Computed values

MACE-MPA-0 (machine-learned potential) run on Li4CaCdGe2 in R-3m, In substituting for Ca, 1 in 4 finished: substitution energy = 0.72 eV